Simulation summary

rev-vdW-DF2 gives SnCl₄ on unpassivated, bare Co(0001) (coverage 1.19 per nm², reacted: split into Sn (on Co) and 4 × Cl (on Co), 4 Sn-Cl bonds opened) a minimum Sn-Co distance between adsorbate Sn and surface Co of 2.53 angstrom.